When monoclinic AgZnGaS3 (space group Cm) ((001) plane strained biaxially by -2%) is calculated with DFT (PBEsol) (remark: doubtful), the harmonic average of the effective mass of holes over crystal directions is 0.962 m_e.
When orthorhombic Ca3YNP2 (space group Immm) ([001] axis strained uniaxially by -1.5%) is calculated with DFT (PBEsol), the harmonic average of the effective mass of holes over crystal directions is 0.249 m_e, the E_strain is 2.232 meV/atom and the tension-positive uniaxial stress is -2.158 GPa.
When monoclinic Li3RhH6 (space group C2/m) is calculated with vdW-DF2, the harmonic average of the effective mass of holes over crystal directions is 0.592 m_e.
We ran r2SCAN meta-GGA on tetragonal Li5PTe (space group P4/mmm) and found that its harmonic average of the effective mass of holes over crystal directions is 0.516 m_e, its polycrystalline shear modulus in the Voigt-Reuss-Hill approximation is 29.76 GPa, its polycrystalline Young's modulus (Hill) is 69.39 GPa, its second-order elastic constant C11 is 87.79 GPa and its second-order elastic constant C12 is -6.52 GPa.
We ran r2SCAN meta-GGA on monoclinic ordered In0.5Ga0.5BAs2 (space group Cm) and found that its harmonic average of the effective mass of holes over crystal directions is 0.157 m_e and its median energy of optical excitations is 4.237 eV.
When Mg5HgSTe5 (space group Pmm2) (on the lattice of Cd5HgSTe5) is calculated with r2SCAN meta-GGA, the harmonic average of the effective mass of holes over crystal directions is 0.524 m_e.
We ran r2SCAN meta-GGA on orthorhombic MgLaYO4 (space group Aem2) (remark: doubtful) and found that its harmonic average of the effective mass of holes over crystal directions is 1.831 m_e.
We ran BEEF-vdW on triclinic ordered CuZn0.5Cd0.5GaS3 (space group P1) ((001) plane strained biaxially by -2.4%) and found that its harmonic average of the effective mass of holes over crystal directions is 0.491 m_e.
When monoclinic gallium orthovanadate (GaVO4) (space group C2/m) is calculated with DFT (PBEsol), the harmonic average of the effective mass of holes over crystal directions is 2.272 m_e.
We ran LDA+U on RTP (RbTiPO5) (at 5 GPa) and found that its harmonic average of the effective mass of holes over crystal directions is 1.902 m_e.
When C6H3Cl2NO2 (space group P21/m) (at 4 GPa) is calculated with SOGGA, the harmonic average of the effective mass of holes over crystal directions is 3.334 m_e.
When trigonal ordered Ba0.5Sr0.5LiP (space group P-3m1) is calculated with DFT (PBEsol), the harmonic average of the effective mass of holes over crystal directions is 0.235 m_e.
When HP1-silicon(IV) sulfide (sheared by +3.6% between the [010] and [100] axes) is calculated with rev-vdW-DF2 (remark: doubtful), the harmonic average of the effective mass of holes over crystal directions is 1.384 m_e.
We ran HSE06 hybrid DFT on Cs2PdF3I (space group Amm2) (remark: doubtful) and found that its harmonic average of the effective mass of holes over crystal directions is 1.174 m_e.
When trigonal K3BiAs6Se12 (space group P-3) is calculated with DFT (PBEsol) (remark: doubtful), the harmonic average of the effective mass of holes over crystal directions is 1.365 m_e.
We ran r2SCAN meta-GGA on tetragonal CsNa2SbSe4 (space group I-42m) and found that its harmonic average of the effective mass of holes over crystal directions is 1.687 m_e.
We ran rVV10 on monoclinic C6H6Te6 (space group P2_1/c) (remark: doubtful) and found that its harmonic average of the effective mass of holes over crystal directions is 1.260 m_e.
When rhombohedral ZnHfO3 (space group R3c) is calculated with mTASK (remark: doubtful), the harmonic average of the effective mass of holes over crystal directions is 3.107 m_e.
We ran DFT (PBEsol) on tetragonal Pb4MgS3Se2 (space group I4mm) (sheared by +4.5% between the [100] and [001] axes) (remark: doubtful) and found that its harmonic average of the effective mass of holes over crystal directions is 0.239 m_e.
When triclinic ordered Ca5N2Se0.5S1.5 (space group P1) is calculated with r2SCAN meta-GGA (remark: doubtful), the harmonic average of the effective mass of holes over crystal directions is 1.770 m_e.
When rhombohedral CsRbSn2O3 (space group R-3m) is calculated with DFT (PBEsol), the harmonic average of the effective mass of holes over crystal directions is 0.207 m_e, the polycrystalline shear modulus in the Voigt-Reuss-Hill approximation is 19.80 GPa, the polycrystalline Young's modulus (Hill) is 46.93 GPa, the second-order elastic constant C11 is 77.36 GPa and the second-order elastic constant C12 is 21.83 GPa.
We ran BLYP on hexagonal silicon dioxide (SiO2) (space group P6_322) and found that its harmonic average of the effective mass of holes over crystal directions is 1.775 m_e.
We ran DFT-LDA on orthorhombic PbMgS2 (space group Pmmn) and found that its harmonic average of the effective mass of holes over crystal directions is 0.361 m_e.
When tetragonal SrCu2O2 (space group I4_1/amd) ((001) plane strained biaxially by +2%) is calculated with r2SCAN meta-GGA, the harmonic average of the effective mass of holes over crystal directions is 0.838 m_e, the E_strain is 2.933 meV/atom and the mean in-plane stress σ∥ (positive = tensile) is 1.765 GPa.